DFT results

With vdW-DF2, we obtain for the neutral Zr_Hf defect (site 2 of 2) in Hf₄N₆TiZr (space group P3) (36-atom simulation cell) a density of states N(E) averaged over approximately E_F ± 0.4 eV of 0.293 states/eV per atom.